{"compound": "amorphous SiO2 with 4.1 OH per nm²", "system": "etch step (*O)2SiF(OH) + HCl(g) → (*O)2SiClF + H2O(g) (HCl replacing OH), at a site where one Si atom starts bonded to F at 1.59, O at 1.59, O at 1.61, O at 1.63 Å, 1.45 nm² cell", "method": "rev-vdW-DF2//r2SCAN+rVV10", "remark": "not checked against measurements; one patch of a glass that a learned potential made; one site of one small amorphous model; the reference surface relaxed to a lower form; the surface is metastable, as it has a lower form", "adsorption energy of the unreacted molecule (negative = exothermic) [eV]": -0.47}